First-principles data

monoclinic ZrO2, vacancy–Cl defect pair (V_O–Cl_O), charge -2, spin 1/2, on the O site with 4 Zr at a mean 2.21 Å and the O site with 3 Zr at a mean 2.09 Å, about C1 symmetry, nucleus: Zr with 6 O at 2.06 to 2.26 Å, 3.47 Å from the atom with the most spin by HSE06 (remark: hardly checked against measurements for such a metal; much of the isotropic part may be the PAW potential's error; the isotropic part is numerically unsure by about 3 MHz; the orbital term is left out, and may be large; the isotropic part lacks core polarization) -> ⁹¹Zr hyperfine interaction tensor eigenvalue closest to zero -6.33 MHz, intermediate-magnitude principal value of the ⁹¹Zr hyperfine tensor -13.2 MHz, zirconium-91 principal hyperfine coupling (largest in magnitude) -23.3 MHz